Simulation summary

Task: estimate the LDA result for TaNbPd in P4/nmm ((001) biaxial strain, ε = -1.5%).
Answer: electronic density of states near the Fermi level (within about 0.2 eV) 0.734 states/eV per atom

Q: What does HSE06 give for HgSiSe in P3m1 (at 1 GPa)?
A: The electronic density of states near the Fermi level (within about 0.2 eV) is 0.239 states/eV per atom and the Fermi-surface average of v_F is 9.667 10⁵ m/s.

Task: estimate the PBEsol result for Sr4Tl2Ge2BiAs in Pm.
Answer: electronic density of states near the Fermi level (within about 0.2 eV) 0.147 states/eV per atom

Task: estimate the WC+SOC result for Pd2In3 in P-3m1 (+2.4% biaxial strain in the (0001) plane).
Answer: electronic density of states near the Fermi level (within about 0.2 eV) 0.322 states/eV per atom

Task: estimate the OFR2 result for anti-rutile Ti2N (-4.5% [001] uniaxial strain).
Answer: electronic density of states near the Fermi level (within about 0.2 eV) 0.465 states/eV per atom, elastic strain energy 35.13 meV atom⁻¹ and σ_uniaxial (tensile > 0) -21.23 GPa

Task: estimate the revTPSS result for WO2 in C2/c.
Answer: electronic density of states near the Fermi level (within about 0.2 eV) 0.339 states/eV per atom

Q: What does revTPSS give for Mn2AgSnTe4 in I-42m?
A: The electronic density of states near the Fermi level (within about 0.2 eV) is 0.496 states/eV per atom and the maximum site-projected spin moment is 4.115 μB.

Q: What does BEEF-vdW give for TiHfTaSe6 in P3m1?
A: The electronic density of states near the Fermi level (within about 0.2 eV) is 0.384 states/eV per atom.

Task: estimate the rSCAN result for BiTe in Fm-3m (remark: doubtful).
Answer: electronic density of states near the Fermi level (within about 0.2 eV) 0.804 states/eV per atom

Q: What does GW (G0W0 from PBEsol) give for Be2Hf in P6/mmm (+2.25% [11-20] uniaxial strain)?
A: The electronic density of states near the Fermi level (within about 0.2 eV) is 0.517 states/eV per atom and the Fermi-surface average of v_F is 5.270 10⁵ m/s.

Q: What does GAM give for Ba3RuO6 in C2/m?
A: The electronic density of states near the Fermi level (within about 0.2 eV) is 0.557 states/eV per atom, the spin polarisation in the vicinity of the Fermi level is 99.97 % and the maximum site-projected spin moment is 1.408 μB.

Task: estimate the PBEsol result for Ba2PtCuSb2 in P-6m2 ((0001) biaxial strain, ε = +1.5%).
Answer: electronic density of states near the Fermi level (within about 0.2 eV) 0.498 states/eV per atom, elastic strain energy 6.086 meV atom⁻¹ and average of the two in-plane principal stresses (tension taken as positive) 2.211 GPa

Task: estimate the PBEsol result for Nb2C in P-3m1 ((10-10) biaxial strain, ε = +0.75%).
Answer: electronic density of states near the Fermi level (within about 0.2 eV) 0.425 states/eV per atom, Fermi-surface average of v_F 3.628 10⁵ m/s, elastic strain energy 0.612 meV atom⁻¹ and average of the two in-plane principal stresses (tension taken as positive) 1.978 GPa

Q: What does TM give for FePd3B4 in Pmm2?
A: The electronic density of states near the Fermi level (within about 0.2 eV) is 0.330 states/eV per atom, the spin polarisation in the vicinity of the Fermi level is -26.26 % and the maximum site-projected spin moment is 1.547 μB.

Q: What does optB88-vdW give for WGe2 in I4/mmm ((001) biaxial strain, ε = +2.4%)?
A: The electronic density of states near the Fermi level (within about 0.2 eV) is 0.328 states/eV per atom, the Fermi-surface average of v_F is 4.008 10⁵ m/s, the elastic strain energy is 19.00 meV atom⁻¹ and the average of the two in-plane principal stresses (tension taken as positive) is 7.557 GPa.

Task: estimate the r²SCAN+rVV10 result for PtVMoS6 in Cm (pressure: 4 GPa).
Answer: electronic density of states near the Fermi level (within about 0.2 eV) 0.315 states/eV per atom

Task: estimate the LDA result for Fe5Pt4Mn in P4/mmm.
Answer: electronic density of states near the Fermi level (within about 0.2 eV) 0.841 states/eV per atom, spin polarisation in the vicinity of the Fermi level -8.44 % and maximum site-projected spin moment 3.102 μB

Task: estimate the BEEF-vdW result for Hf2TaGe2 in P4/mbm.
Answer: electronic density of states near the Fermi level (within about 0.2 eV) 0.395 states/eV per atom

Task: estimate the LDA result for Mg2In6N in Fm-3m (remark: doubtful).
Answer: electronic density of states near the Fermi level (within about 0.2 eV) 0.315 states/eV per atom

Task: estimate the PBEsol result for LaCe2In2 in Imm2 (-1.6% uniaxial strain along [100]).
Answer: electronic density of states near the Fermi level (within about 0.2 eV) 2.438 states/eV per atom, spin polarisation in the vicinity of the Fermi level 55.99 %, maximum site-projected spin moment 0.586 μB, elastic strain energy 0.252 meV atom⁻¹ and σ_uniaxial (tensile > 0) -0.356 GPa

Q: What does HSE12s give for Ca2Pd2GaSn3 in Cm (pressure: 0.5 GPa)?
A: The electronic density of states near the Fermi level (within about 0.2 eV) is 0.286 states/eV per atom.

Task: estimate the vdW-DF2 result for AuIn3Bi3 in I4mm (remark: doubtful).
Answer: electronic density of states near the Fermi level (within about 0.2 eV) 0.473 states/eV per atom

Task: estimate the BEEF-vdW result for Pt5Pd3 in R-3m.
Answer: electronic density of states near the Fermi level (within about 0.2 eV) 2.108 states/eV per atom

Task: estimate the AM05 result for Co4NiAg3 in R-3m.
Answer: electronic density of states near the Fermi level (within about 0.2 eV) 1.291 states/eV per atom, spin polarisation in the vicinity of the Fermi level -76.63 % and maximum site-projected spin moment 1.780 μB